{"compound": "second intermediate in the aqueous cleavage of the Si-O bond of Si(NH2)3-OSiH3 (a cluster model of silicon oxynitride) by H2PO4⁻", "system": "3 further explicit waters, etchant at 1 mol/L, associative path; at this point: adduct", "method": "B3LYP-D4/C-PCM", "Si-O distance (bond to the leaving group) [Å]": 1.651}
{"compound": "amorphous Ga-Zn oxide (Ga:Zn = 2:1)", "system": "O atom (bonded to 1 Ga and 3 Zn; 3.29 Å from the defect) at interstitial H (charge +1; as a hydroxyl; nearest metals Zn at 2.4 Å, Ga at 2.4 Å, Ga at 2.5 Å, Zn at 2.6 Å and Ga at 2.7 Å)", "method": "r2SCAN meta-GGA", "remark": "such values missed their lab check; a learned potential made the glass", "quadrupole coupling C_Q of ¹⁷O [MHz]": -1.53, "field-gradient asymmetry η": 0.55}
{"compound": "short-circuited RuO2(100)/Hf0.5Zr0.5O2(001)/RuO2(100) capacitor with a polar Pca2_1 film and O-terminated electrodes", "system": "8 cation planes thick, ordered alloy, rutile RuO2 strained to fit the film, abrupt single-domain model, polarization counted from cubic fluorite, with 1/2 O added and 1/2 H added for each outermost cation at its top interface", "method": "LDA on r2SCAN+rVV10 geometries", "remark": "not checked against measurements; sensitive to spin", "difference between the polarities in the two interfaces' mean electron barrier (polarized up minus down) [eV]": 0.70}
{"compound": "MgO (magnesium oxide)", "space_group": "Fm-3m, no. 225", "system": "Ni dopant on a Mg site (Ni_{Mg}), charge -1, spin 1/2, about D2h symmetry, nucleus: O with 5 Mg at 2.05 to 2.09 Å and 1 Ni at 2.15 Å, 2.15 Å from the atom with the most spin, mean of 2 alike", "method": "HSE06 hybrid DFT", "principal ¹⁷O hyperfine value (smallest in size) [MHz]": -21.6, "principal ¹⁷O hyperfine value (middle in size) [MHz]": -21.6, "principal ¹⁷O hyperfine value (largest in size) [MHz]": -33.9, "core-polarization part of the isotropic ¹⁷O hyperfine coupling [MHz]": 2.13}
{"compound": "(-111) facet of HfF4", "system": "reaction HfCl2* + F* + HCl(g) → HfCl3* + HF(g) at a top Hf atom (originally bonded to 6 F), lateral cell area of 1.78 nm²", "method": "RPBE//r2SCAN+rVV10", "remark": "not checked against measurements; a state may be metastable", "reaction energy of the ligand's uptake [eV]": 0.65}
{"compound": "octafluorocyclobutane adsorbed on bare GaAs(110)", "system": "coverage 0.74 per nm², intact", "method": "r2SCAN+rVV10", "remark": "this method missed its lab check", "adsorption energy (negative if bound) [eV]": -0.41}
{"compound": "gas-phase ligand-exchange reaction TaF5 + In(CH3)3 → Ta(CH3)F4 + In(CH3)2F", "method": "PW6B95-D3(BJ)//ωB97X-D3(BJ)", "remark": "not checked against measurements", "transition-state enthalpy at 298 K (relative to the separated reactants, singlet path, step 2 of 2) [kJ/mol]": -61.6}
{"compound": "O vacancy near the interface of an amorphous Al2O3 layer on a MoS2 monolayer", "system": "3-coordinated site (all Al) in amorphous Al2O3, 2.1 Å away from interface 1", "method": "HSE06+D3(BJ)", "remark": "one site in one model; one charge is only metastable; a nearby site is lower; a lower state of another sort isn't counted; includes a wider rearrangement of the stack; not converged with the cell's size; an unsure charge correction; a lower structure may be missing; this method missed its lab check", "transition level above valence band of amorphous Al2O3 (+2/0) [eV]": 2.99, "transition level below conduction band of amorphous Al2O3 (+2/0) [eV]": 2.44}
{"compound": "near-interface Si dangling bond backed by three C, SiO2 on 4H-SiC(11-20)", "system": "0.8 Å into the 4H-SiC from interface 1, total charge 0, reaction: Si-H + H2O → Si-OH + H2", "method": "HISS", "remark": "one path at one site in one model; more than one step, with one saddle converged; the products have a lower arrangement; not checked against measurements", "reverse barrier [eV]": 0.52}
{"compound": "silicon-I", "system": "Au substitutional paired with a vanadium interstitial, total magnetic moment 1 μB for q = +1 and 2 μB for q = 0", "method": "HISS + one-dimensional multiphonon theory with HSE06 coupling", "remark": "may be a broken-symmetry spin state; the carrier changes its orbital on the way; from an extrapolated curve; other routes probably dominate; such values missed their lab check badly, and real capture can be far faster", "direct multiphonon capture cross-section at 300 K (hole capture at charge 0) [cm²]": 9.4e-17}
{"compound": "bare Ru(0001)", "system": "band of the twist of CH2 bonded to C and three Ru (mixed with the rock of CH3 bonded to C; 2 modes per cell) at the reacting site after the step ZnEt* → Zn* + Et* (earlier: ZnEt2 dissociates at its bond to Et), 1.0 nm² cell", "method": "r2SCAN+rVV10", "remark": "not checked against measurements; the product may have lower forms", "infrared intensity (per cell, field normal to the surface) [km/mol]": 0.0}
{"compound": "hydroxylated m-HfO2(-111) (2.3 terminal OH and 2.3 μ-OH per nm²)", "system": "band of the bend of OH bonded to two Hf (the highest in wavenumber of 3 such; one mode per cell) at the reacting site before the step O-H* + O-HfCl3* → (O)2HfCl2* + HCl (earlier: HfCl4 binds at O-H and loses Cl as HCl), lateral cell size 1.3 nm²", "method": "GGA-PBEsol", "remark": "not checked against measurements", "infrared intensity (per cell, field normal to the surface) [km/mol]": 0.4}
{"compound": "chlorine substituting for oxygen in amorphous gallium zinc oxide with Ga:Zn = 1:5", "system": "site: O, original bonds: O–Ga 1.80 Å, O–Ga 1.82 Å, O–Zn 1.96 Å", "method": "r2SCAN meta-GGA", "remark": "a learned potential made the glass; not checked against measurements; one site in one model; includes a lasting rearrangement of the glass", "reaction energy of filling the O vacancy (negative if favourable) (from ½Cl2, charge 0 when empty and +1 when filled, Fermi level at the conduction band minimum) [eV]": -2.44, "reaction energy of filling the O vacancy (negative if favourable) (from ½Cl2, charge +2 when empty and +1 when filled, Fermi level at the conduction band minimum) [eV]": -3.42}
{"compound": "monoclinic ZrO2", "space_group": "P21/c", "system": "Al on Zr's site next to Hf on Zr's site, charge 0, spin 1/2, about C1 symmetry, nucleus: Zr with 7 O at 2.03 to 2.33 Å, 2.33 Å from the atom with the most spin", "method": "PBEsol on HSE06 geometries", "remark": "a lower, rearranged state exists; the isotropic part lacks core polarization", "axial ⁹¹Zr hyperfine coupling b (A∥ = a + 2b) [MHz]": 0.45}
{"compound": "reactant complex of the gas-phase abstraction Cu(Me-amd) + CH3 → Cu(CH3NC(CH3)NCH2) + CH4", "system": "doublet; Me-amd: N,N'-dimethylacetamidinate", "method": "PBE0-D3(BJ)//ωB97X-D3(BJ)", "remark": "not checked against measurements", "enthalpy at 298 K relative to the separated reactants [kJ/mol]": -169.4}
{"compound": "pristine (10-10) surface of wurtzite ZnO", "system": "ordered monolayer of the thiol C6HF5S (R-SH → RS* + H*, R = pentafluorophenyl, H* on a surface anion), 3.98 × 10¹⁴ molecules/cm², 2 per cell", "method": "rev-vdW-DF2", "remark": "not checked against measurements", "reaction energy per molecule (from the uncoated surface and the gas, negative if favourable) [eV]": -2.13, "reaction energy per area (from the uncoated surface and the gas, negative if favourable) [eV/nm²]": -8.5}